- 4H-silicon carbide (P6₃mc), point defect V(Si), 4H polytype, charge -3, spin 1/2, on the quasi-cubic site of Si, about Cs symmetry, nucleus: C with 4 Si at 1.88 to 1.90 Å, 2.99 Å from the atom with the most spin, mean of 2 alike: DD-PBE0 on HSE06 geometries ¹³C Fermi contact term a 4.17 MHz, dipolar ¹³C hyperfine coupling constant T (A∥ = a_iso + 2T) 1.31 MHz, Voronoi spin population of the atom 0.009 electrons
- C (carbon) (Fd3̄m), point defect Hᵢ, charge 0, spin 1/2, about D3d symmetry, nucleus: C with 1 H at 1.13 Å and 3 C at 1.48 to 1.49 Å, with the most spin, mean of 2 alike: DFT-HSE06 ¹³C Fermi contact term a 129 MHz, dipolar ¹³C hyperfine coupling constant T (A∥ = a_iso + 2T) 52.0 MHz, Voronoi spin population of the atom 0.340 electrons, atomic s spin population ρs (PAW sphere) 0.026 electrons, integrated p spin density inside the atomic PAW sphere 0.279 electrons